First-principles data

When Sc2ZrSnC [P4/mmm] is calculated with DFT-r2SCAN, the average interband ε₂ between 800 and 2500 nm is 11.

When Ti3CN2 [Immm] is calculated with DFT-r2SCAN, the reflectivity for light of wavelength 450 nm is 29 %, the reflectivity for light of wavelength 550 nm is 25 %, the reflectivity for light of wavelength 633 nm is 29 % and the reflectivity for light of wavelength 650 nm is 34 %.

We ran DFT-r2SCAN on Li3Mg2US6 [C2/m] and found that its first-neighbor distance r(Mg–S) is 2.61 Å, its first-neighbor distance r(U–S) is 2.61 Å and its first-neighbor distance r(Li–S) is 2.66 Å.

When Y2MnAl3 [R-3m] is calculated with DFT-r2SCAN, the mean Bader basin volume V_Bader of Y is 17.1 Å3, the mean Bader basin volume V_Bader of Mn is 20.9 Å3 and the mean Bader basin volume V_Bader of Al is 21.9 Å3.

We ran r2SCAN+rVV10 on TlRuCl6 [C2/c] and found that its me* (DOS) is 8.9 m_e, its effective conduction band density of states (300 K) is 6.6e+20 per cm³, its energy distance to the next-lowest conduction band with the same spin orientation is 0.00 eV, its valence-band hole effective mass is 0.76 m_e, its density of states effective mass of holes is 0.69 m_e and its effective density of states at the valence band edge at 300 K is 1.4e+19 per cm³.

When C18H19N [C2] is calculated with r2SCAN+rVV10, the bulk modulus K is 11 GPa.

When Ca2Pt5Si2 [P4/mmm] is calculated with DFT-r2SCAN (remark: metallic, and in good metals electrons carry most of the heat), the B/G is 2.34, the longitudinal elastic wave velocity (vl) is 4.33 km/s, the transverse elastic wave velocity vt is 2.26 km/s, the average speed of sound is 2.53 km/s, the T_Debye is 292 K and the theoretical minimum κL is 0.74 W/mK.

We ran DFT-r2SCAN on Mn6GaGe [P-6m2] and found that its absorptive part of the interband relative permittivity at 0.5 eV is 66, its absorptive part of the interband relative permittivity at 0.75 eV is 49, its absorptive part of the interband relative permittivity at 1 eV is 35, its absorptive part of the interband relative permittivity at 1.25 eV is 27, its absorptive part of the interband relative permittivity at 1.5 eV is 23 and its absorptive part of the interband relative permittivity at 2 eV is 18.

When Ba3NiZn2 [Pnma] is calculated with DFT-r2SCAN, the Ba 5d projected DOS at the Fermi level (states/eV per Ba atom) is 1.05, the Ni 3d projected DOS at the Fermi level (states/eV per Ni atom) is 0.54 and the Zn 3d projected DOS at the Fermi level (states/eV per Zn atom) is 0.007.

When Gd3UO4Cl4 [Pmm2] is calculated with r2SCAN+U, the mean net atomic charge of Gd from Bader analysis is 2.14 e, the mean net atomic charge of U from Bader analysis is 2.16 e, the mean net atomic charge of O from Bader analysis is -1.35 e and the mean net atomic charge of Cl from Bader analysis is -0.79 e.

We ran DFT-r2SCAN on the 119Sn Mössbauer spectrum of Pt2Sn [I4/mmm] and found that its isomeric shift of Sn referred to CaSnO3 or SnO2 is 1.41 mm/s, its quadrupole splitting (QS) at the Sn site is 0.76 mm/s, its principal EFG component Vzz at the Sn site is -9.18 ×10²¹ V/m² and its η of the EFG at Sn is 0.00.

When Rh2O3(II)-type In2O3 is calculated with r2SCAN with spin–orbit coupling, the r2SCAN band gap with spin-orbit coupling is 1.58 eV. As measured, In2O3 (cubic, Ia-3) has a band gap of 2.6 eV (indirect, forbidden).

We ran DFT-r2SCAN on Y4Mg3Ag [P4/mmm] and found that its real permittivity ε′ at 633 nm is -3.1 and its Im(ε) at 633 nm is 16.

When Sr2ZnIn [Fm-3m] is calculated with DFT-r2SCAN, the formation enthalpy is -0.35 eV per atom.

We ran r2SCAN+rVV10 on Sc2HfTe4 [C2/m] and found that its first-neighbor distance r(Hf–Te) is 2.87 Å and its first-neighbor distance r(Sc–Te) is 2.88 Å.

When Y6BiP2S3 [C2/m] is calculated with DFT-r2SCAN, the yttrium 4d occupation number per atom is 2.1, the bismuth 6s occupation number per atom is 1.5, the occupied Bi 6s band center relative to the Fermi level is -11.48 eV, the bismuth 6p occupation number per atom is 3.8, the occupied Bi 6p band center relative to the Fermi level is -2.72 eV and the phosphorus 3p occupation number per atom is 4.0.

We ran DFT-r2SCAN on Sr2CaPt2 [Immm] and found that its real permittivity ε′ at 633 nm is -3.1 and its Im(ε) at 633 nm is 10.

We ran r2SCAN+rVV10 on Cs2PbBr2Cl4 [I4/mmm] and found that its cesium 5p occupation number per atom is 6.0, its centroid of the occupied Cs 5p PDOS (E_VBM = 0) is -6.06 eV, its lead 6s occupation number per atom is 1.3, its centroid of the occupied Pb 6s PDOS (E_VBM = 0) is -7.71 eV, its lead 6p occupation number per atom is 1.7 and its bromine 4p occupation number per atom is 5.4.

We ran DFT-r2SCAN on CaRu2GeSi [I4mm] and found that its elastic shear modulus is 65.0 GPa, its Young's modulus is 165 GPa, its Poisson's ratio ν is 0.27, its mass density is 6.54 g/cm^3, its bulk modulus is 117 GPa and its universal elastic anisotropy index is 0.29.

When KHgAsO4 [I-4] is calculated with DFT-HSE06, the calculated minimum direct energy gap is 3.70 eV, the calculated band gap including spin-orbit coupling is 3.40 eV and the calculated Eg^dir (with SOC) is 3.66 eV.

We ran r2SCAN+rVV10 on Na3Bi2VSe6 [C2/m] and found that its on-site magnetic moment m_V is 1.93 μ_B.

When TiNb2Sn [Ama2] is calculated with DFT-r2SCAN, the size of the spin moment per titanium atom with spin-orbit interaction included is 0.35 μ_B.

We ran r2SCAN+rVV10 on BaSCl [Immm] and found that its calculated minimum direct energy gap is 2.73 eV.

When Ti4WC4N [R-3m] is calculated with DFT-r2SCAN, the mean Bader basin volume V_Bader of Ti is 7.7 Å3, the mean Bader basin volume V_Bader of W is 10.9 Å3, the mean Bader basin volume V_Bader of C is 11.7 Å3 and the mean Bader basin volume V_Bader of N is 11.7 Å3.